We ran PBEsol + Landauer transport on W impurity at the fcc Cu Σ9 (221)[11̄0] symmetric tilt GB (substitutional at Cu site, 2.61 solute atoms/nm²) (remark: the same calculation in r2SCAN missed its lab check on pure metals' clean boundaries; may not be converged) and found that its additional specific resistance due to the solute is 1.03 fΩ m², its specific resistance (resistance × area) is 1.28 fΩ m², its average electron reflection coefficient is 59.3 % and its G/A (Landauer) is 0.4635 ×10¹⁵ S/m².

We ran PBE0-D3(BJ)//ωB97X-D3(BJ) on the reaction CF₃CHFCF₃(g) → CF₃CHFCF₂(g) + F(g) (parent molecule: 1,1,1,2,3,3,3-heptafluoropropane) (remark: not checked against measurements) and found that its bond dissociation energy at 0 K is 5.12 eV.

We ran transition-state theory on rev-vdW-DF2//r2SCAN+rVV10 on MoF6 adsorbed on a full inhibitor layer of bis(dimethylamino)dimethylsilane (bound by SiMe2(NMe2)2 + H* → SiC4H12N* + C2H7N; 2.1 per nm²) on amorphous SiO₂ film surface with an areal OH density of 4.1/nm² (slab cell with a surface area of 1.45 nm²) (remark: not checked against measurements; one patch of a glass that a learned potential made; the slab has a lower form; with estimated vibrations) and found that its activation energy for molecular desorption from the Arrhenius equation at 400 °C is 0.45 eV, its log10(k_des/s⁻¹) for molecular desorption at 250 °C is 10.9, its log10(k_des/s⁻¹) for molecular desorption at 400 °C is 11.9 and its log10(k_des/s⁻¹) for molecular desorption at 550 °C is 12.5.

We ran r2SCAN with semicore states on an O atom (bonded to 2 In, 1 Ga and 1 Zn at 1.90 to 2.37 Å) in amorphous In-Ga-Zn oxide (In:Ga:Zn = 4:2:3) (defect-free, quenched sample 3) (remark: such values missed their lab check; a learned potential made the glass) and found that its nuclear quadrupole coupling constant C_Q of ¹⁷O is 2.18 MHz.